First-principles data

* substitutional F on the O site in amorphous In-Zn-O (In:Zn = 2:1), n-type limit (E_F at the CBM), ½F2 and ½O2 reservoirs, O site with pre-defect bonds In–O 2.11, 2.14, 2.16 Å and Zn–O 2.39 Å: r2SCAN (remark: a learned potential made the glass; not checked against measurements; one site in one model) formation energy (charge +1) -2.23 eV
* CH3CH/CoAl(110) with mixed Al/Co termination: optB88-vdW//rev-vdW-DF2 (remark: the same calculation in rev-vdW-DF2 missed its lab check) formation energy (against CH4(g) and H2(g)) 1.35 eV
* substitutional N on the O site in amorphous In-Ga-O (In:Ga = 1:5), oxygen position formerly bound to four gallium atoms at 1.89, 1.93, 2.06 and 2.28 Å, Fermi level at the bottom of the conduction band, relative to half a molecule each of N2 and O2: HISS (remark: a learned potential made the glass; not checked against measurements, and a related check on crystals missed; a single hole may be bound too weakly; one site in one model) formation energy (charge 0) 5.10 eV
* interstitial F in amorphous InGaZnO4 (cooling rate of 3 × 10¹² K/s), fluoride site at q = -1, bond lengths F–Ga 2.07 Å and F–In 2.12 Å, E_F at the CBM, referenced to ½F2: HSE06 (relaxed in HSE06) (remark: a learned potential made the glass; not checked against measurements; one site in one model) formation energy (charge -1) -3.12 eV